Compound  Symmetry  Case  Theory  Remark  Result
HfMoTe4  -  sheet, +1.6% biaxial strain in its plane  r2SCAN  doubtful: the cells may differ in a second way, such as a distortion that only some of them made, so their differences needn't come from the stated change  nearest-neighbor distance averaged over all atoms 2.797 Å; separation of the outermost nuclei along the surface normal 3.647 Å; smallest first-neighbour distance of hafnium 2.865 Å; longest Hf–neighbour distance in the first coordination sphere 2.892 Å
HfPt3Si4  #6  +2.4% uniaxial strain along [100], other dimensions held  r2SCAN  -  nearest-neighbor distance averaged over all atoms 2.479 Å; smallest first-neighbour distance of silicon 2.423 Å; longest Si–neighbour distance in the first coordination sphere 2.902 Å
ordered InSe0.5S0.5  -  ultrathin sheet, +4% uniaxial strain in its plane, at right angles to a shortest lattice vector, other dimensions held  PBEsol  -  nearest-neighbor distance averaged over all atoms 2.569 Å; separation of the outermost nuclei along the surface normal 5.322 Å; smallest first-neighbour distance of selenium 2.642 Å; longest Se–neighbour distance in the first coordination sphere 2.668 Å
MgAgInSn  F-43m  on the lattice of MgAgHgSn  PBEsol  -  nearest-neighbor distance averaged over all atoms 3.015 Å; mean bond length between the In site and its 8 nearest neighbours 3.015 Å
GeBiGaTe4  -  ultrathin sheet  PBEsol  -  nearest-neighbor distance averaged over all atoms 2.868 Å; separation of the outermost nuclei along the surface normal 10.64 Å; lattice parameter a 4.127 Å; mean bond length between the Ga site and its 6 nearest neighbours 2.860 Å
RbSbF6  R-3  on the lattice of RbAsF6  r2SCAN  -  nearest-neighbor distance averaged over all atoms 2.017 Å; mean bond length between the Sb site and its 6 nearest neighbours 1.893 Å
hexagonal Pt2Si  -  +3% uniaxial strain along [1-100], other dimensions held  PBEsol  -  nearest-neighbor distance averaged over all atoms 2.419 Å; smallest first-neighbour distance of silicon 2.371 Å; longest Si–neighbour distance in the first coordination sphere 2.582 Å
CdZn5S6  R3m  +2% uniaxial strain along [0001], other dimensions held  PBEsol  -  nearest-neighbor distance averaged over all atoms 2.354 Å; smallest first-neighbour distance of cadmium 2.482 Å; longest Cd–neighbour distance in the first coordination sphere 2.538 Å